In experiments on W2N (β, Fm-3m), the resistivity is 71 μΩ cm (298 K). orthorhombic W2N (tungsten nitride) (Pmmn) was studied in r2SCAN meta-GGA, where its intrinsic resistivity at 300 K equals 28.1 μΩ·cm.
tetragonal Y3ZnAl2 intermetallic (P4/mmm) was studied in r2SCAN meta-GGA, where its intrinsic resistivity at 300 K equals 31.3 μΩ·cm.